| compound | case | method | remark | result |
|---|---|---|---|---|
| thermal TiI4–SiH3CH3 ALD cycle for TiSi2 on the Si/Ti-terminated (131) face of C54-TiSi2 (a < b < c) | doses: 10 Pa for 2 s then 100 Pa for 10 s, with 5 s purges | a mean-field microkinetic model on RPBE//rev-vdW-DF2 (worse than guessing on published processes) | this model missed its lab check; saturation is unsure, as dense layers rebuild the surface; etching, with solid C favoured; that may be false, as this functional puts deposition too far uphill; the amount may depend on the film's assumed reach; etching may be this functional's error | net areal density of Si atoms added per cycle at 400 °C -2.3 atoms/nm²; net areal density of Ti atoms added per cycle at 400 °C -1.2 atoms/nm² |
| amorphous InGaZnO4 | O atom (bonded to 1 In, 1 Ga and 1 Zn; 3.99 Å from the defect) at an O vacancy with one H 4.1 Å away (charge -1; as H on metal; the missing O was bonded to 2 Ga and 1 Zn; the metals nearest to the vacant site are In at 2.0 Å, In at 2.1 Å, In at 2.4 Å, Ga at 2.8 Å and Ga at 3.5 Å) | HSE06 on r2SCAN geometries | such values missed their lab check; a learned potential made the glass; it may ionize in a larger cell; metals trap two of the electrons, and in HSE06 such forms are almost never as stable as charge +1 | ¹⁷O quadrupole coupling constant (C_Q) 5.00 MHz |
| amorphous ternary oxide containing indium and zinc in a mole ratio of 1 to 2 | In atom (bonded to 6 O at 2.12 to 2.30 Å), sample 6, generated by quenching, no defect introduced | r2SCAN | such values missed their lab check, which had only other elements; a learned potential made the glass | ¹¹⁵In C_Q 108 MHz; asymmetry ηQ of the quadrupole coupling tensor 0.77 |
| W/Ta(110) (single adatom, 3% biaxial compression) | - | PBEsol | not checked against measurements | adatom migration barrier for hopping in the most favourable direction 0.731 eV |
| a Si vacancy with added 3 H near the interface of SiO2 on Si0.75Ge0.25(001) strained to Si | 3.5 Å into the Si0.75Ge0.25 from interface 1 | HISS | one site in one model; a nearby site is lower; a lower state of another sort isn't counted; includes a wider rearrangement of the stack; not checked against measurements | binding energy against dissociation into 3 free H atoms (positive = bound), with charge 0 conserved 9.53 eV; binding energy against dissociation into 3 free H atoms (positive = bound), with charge -1 conserved 9.33 eV; binding energy relative to 3 free H atoms (positive if bound), Fermi level at the VBM of Si0.75Ge0.25 9.53 eV; energy to remove 3 H atoms to the free-atom limit, Fermi level at the Si0.75Ge0.25 midgap 9.53 eV |
| diffusion of the pair of substitutional Ti and a vacancy on Cu sites along the (211) twin boundary in θ-CuAl2 | - | PBEsol | not checked against measurements; the defect's lowest form includes an antisite, and might come apart | E_seg relative to the same defect in bulk CuAl2 (negative = bound) -0.91 eV |
| a-InGaZnO (In:Ga:Zn = 2:3:1) | O atom (bonded to 1 In, 2 Ga and 1 Zn; 2.42 Å from the defect) at an O vacancy (charge 0; the missing O was bonded to 1 In and 2 Ga; nearest metals Ga at 1.6 Å, Ga at 1.6 Å, In at 2.3 Å, Ga at 3.5 Å and Ga at 3.8 Å) | LAK on r2SCAN geometries | such values missed their lab check; a learned potential made the glass | ¹⁷O quadrupole coupling constant (C_Q) 1.48 MHz |
| the reaction H2O* → OH* + H* on Ru(10-15) precovered with 1.2 chd per nm² | 1.69 nm² cell, chd: 1,3-cyclohexadiene | harmonic transition-state theory on RPBE//rev-vdW-DF2 | - | log10 of the forward rate coefficient in s⁻¹ at 200 °C 7.0; log10 of the forward rate coefficient in s⁻¹ at 300 °C 8.0; log10 of the forward rate coefficient in s⁻¹ at 400 °C 8.7; log10 kb (s⁻¹ per site, unit coverages) at 300 °C 0.9 |
| OH-terminated amorphous SiO2 (4.1 OH nm⁻²) | band of the bend of OH bonded to Si (mixed with the Si-O stretch of OH bonded to Si; the 2nd highest in wavenumber of 3 such; 2 modes per cell), 1.5 nm² supercell | r2SCAN+rVV10 | one small patch, and a learned potential made the glass | band composition (share of the assigned motion) 49 % |
| the reaction Ru(acac)2(CO)2* → Ru(CH3C(O)CC(CH3)O)(acac)(CO)2* + H* on Al-terminated RuAl(100) | acac: acetylacetonate | r2SCAN+rVV10//rev-vdW-DF2 | this method puts whole depositions too far uphill; a bond is so stretched that an adsorbate may be little more than its pieces | energy of reaction with all species adsorbed separately -0.21 eV |
| gas-phase dissociative ionization e⁻ + NbCl5(NHMe2) → NbCl5 + HNMe2⁺ + 2 e⁻ | - | r2SCAN-D4//ωB97X-D3(BJ) | not checked against measurements | thermodynamic threshold (T = 0 K) 9.07 eV |
| germanium | complex of a substitutional S dopant and a substitutional S dopant, q = +2, D3d, experimental lattice constants | PBEsol | - | average S–Ge bond length (3 bonds) for the second of the defect's two S atoms (64-site supercell, single k-point) 2.387 Å; mean separation of one of the defect's two sulfur atoms from 3 neighbouring germanium atoms in a cell of 64 lattice sites sampled at one k-point 2.387 Å |